DD-r2SCAN run on zinc-blende gallium monoarsenide, vacancy–carbon defect pair (V_{As}–C_{As}), total magnetization (μB): 0 for q = 0, 1 for q = -1, metastable minimum for q = 0 (remark: one charge is never the lowest (negative U)) finished: transition level ε(0/-) measured from the VBM = 1.07 eV, transition level ε(0/-) measured down from the CBM = 0.28 eV